compound, space group, system, theory, remark, energy relative to the Cm order [meV/atom]
MgCu₂In₂S₅ (magnesium copper indium sulfide), Cm, -, hybrid DFT (HSE06), doubtful: it includes the strain energy of another functional's geometry, 62.87
ordered In₀.₂Al₀.₈As₀.₂P₀.₂Sb₀.₆, P1, "P1 ordering, 80% unlike pairs", hybrid DFT (HSE06), -, -0.615
CaMgAg₃AuIn₂, R3m, "R3m ordering, 17% unlike pairs", DFT (r2SCAN), doubtful: it includes the strain energy of another functional's geometry, -10.59
Sn₃Ge₃SeS₃Te₂, P1, "P1 ordering, 38% unlike pairs", DFT (LDA), doubtful: it includes the strain energy of another functional's geometry, -1.760
Na2BaSrB2O6, C2/m, C2/m order with 40% unlike pairs, hybrid DFT (HSE06), doubtful: it includes the strain energy of another functional's geometry, -0.405
Co₂NiIr₂Al₅ intermetallic, P1̄, P1̄ configuration, hybrid DFT (HSE06), doubtful: it includes the strain energy of another functional's geometry, 95.28
AlIn3Se4, P1, P1 order with 50% unlike pairs, rev-vdW-DF2, -, -8.949
Li₂HgSiSe₃Te, P1, "P1 ordering, 67% unlike pairs", r2SCANh, doubtful: it includes the strain energy of another functional's geometry, -7.910